Formula & Symmetry & Theory & Remark & E$_{form}$ [eV per atom] \\
\hline
BrGaS & Pmn2$_{1}$ & MACE-MPA-0+D3(BJ) (machine-learned potential) & - & -0.96 \\
Pb3SnS4 & C2/m & LAK & - & -0.69 \\
AuI$_{2}$Rb & P6$_{3}$/mmc & GGA-PBEsol & - & -0.83 \\
BiSbTe3 & P21/m & optB86b-vdW & doubtful: it includes the strain energy of another functional's geometry & -0.13 \\